Calculated properties

* *RuF₅ → *RuF₄ + *F on C₂H₅*-precovered Ru(0001), 4.9 C₂H₅* nm⁻², 1.02 nm² cell: RPBE//rev-vdW-DF2 (remark: the layer has a lower arrangement that the search missed; the search may have missed a lower arrangement of the layer; further bonds break past the saddle) transition-state destabilisation relative to the clean surface, both energies referenced to the gas (positive = less stable) 0.64 eV
* the reaction (CH3)3CNH2* → (CH3)3CNH* + H* on Mo(110) precovered with 5.3 Br per nm², 1.12 nm² cell: RPBE//rev-vdW-DF2 (remark: the layer rearranges into a higher form than its reference, and a lower one may exist) transition-state destabilisation relative to the clean surface, both energies referenced to the gas (positive = less stable) 1.02 eV
* reaction Ir(MeCp)(cod)* → Ir(cyclo[C(CH2)CHCHCHCH])(cod)* + H* on Ir(211) precovered with 7.7 NH per nm², 1.82 nm² cell, cod: 1,5-cyclooctadiene: optB88-vdW//rev-vdW-DF2 (remark: the same calculation in rev-vdW-DF2 missed its lab check on clean surfaces' barriers; it binds differently on the clean surface) transition-state destabilisation relative to the clean surface, both energies referenced to the gas (positive = less stable) 3.86 eV
* elementary step MoI₄(ads) + Si(ads) → MoI₃(ads) + SiI(ads) on Si-terminated tetragonal MoSi₂(112) at a precoverage of 16.9 Si nm⁻², 1.24 nm² cell: rev-vdW-DF2 (remark: this method missed its lab check on clean surfaces' barriers; the layer has a lower arrangement that the search missed; the barrier may be too high, as the path starts above the reactants' lowest state; the surface itself rearranges; the layer rearranges into a lower form than its reference; the clean surface's value is doubtful) transition-state destabilisation relative to the clean surface, both energies referenced to the gas (positive = less stable) 0.26 eV